Simulation summary

Formula	Symmetry	Case	Theory	Remark	Transition level above valence band (-2/-3) [eV]	Transition level below conduction band (-2/-3) [eV]
monoclinic HfO2	P21/c, #14	Sr–H complex (Sr_Hf–H_i), net magnetization 1 μB (q = -2), 0 μB (q = -3)	DD-r2SCAN	one charge is never the lowest (negative U); the pair isn't bound at some charges	3.31	3.27